Calculated properties

r2SCAN run on Ti4C3Sb [R-3m] finished: density = 5.738 g/cm³, mean distance to the nearest neighbour = 2.222 Å, lattice constant a = 3.151 Å, lattice constant c = 35.27 Å, mean distance from the Sb site to its 12 nearest neighbours = 3.058 Å
PBEsol run on InAl₇N₂Sb₆ [Pmm2, #25] finished: density = 4.800 g/cm³, mean distance to the nearest neighbour = 2.317 Å, lattice constant a = 4.023 Å, lattice constant b = 8.663 Å, lattice constant c = 10.54 Å, mean distance from the Sb site to its 4 nearest neighbours = 2.710 Å